DFT results

At the PBEsol level, a neutral Au vacancy defect (site 2 of 4) in tetragonal intermetallic Mg2MnAu9 [No. 123] (relative to the pure elements, supercell of 24 atoms) shows an E_form of 0.80 eV.

At the MACE-MPA-0 (machine-learned potential) level, neutral interstitial Ge in rhombohedral CaGe2P2 [No. 166] (relative to the pure elements, supercell of 35 atoms) (remark: doubtful: it includes the strain energy of another functional's geometry) shows an E_form of 2.41 eV.